Calculated properties

Calculations on TaMoN (P4/nmm) with r2SCAN yield a volumetric mass density of 13.06 g/cm³, an energy relative to competing phases of 19 meV atom⁻¹, a cohesive energy E$_{c}$ of 7.01 eV per atom and a Fermi-level density of states of 0.23 per eV per atom. Calculations on LiFeRuO$_{4}$ (Imma) with r2SCAN+U yield an energy relative to competing phases of 40 meV atom⁻¹. Calculations on Li$_{3}$V$_{5}$O$_{8}$ (P2/m) with r2SCAN+U yield a V/N of 9.2 Å3/atom. With r2SCAN+D4, we obtain for Hg$_{3}$AlBr$_{4}$ (P-1) a computed E$_{g}$ (direct) of 1.01 eV.